Computed values

a free-standing (101) film of 6 cation layers cut from anatase (I41/amd) TiO2, 2×1 cell, bare, doped with 2 Nd for Ti and 1 O vacancy per 39 Å² cell, dopants in the outermost cation layer
functional: r2SCAN+rVV10
remark: not checked against measurements
mean Nd ECoN: 5.3
avg. bond length (Nd): 2.333 angstrom
mean Nd Bader charge: 2.19 e
smallest neodymium–neodymium spacing: 3.64 angstrom
nearest oxygen vacancy–neodymium distance: 0.40 angstrom
average change in bond vectors far from the dopants: 0.02 angstrom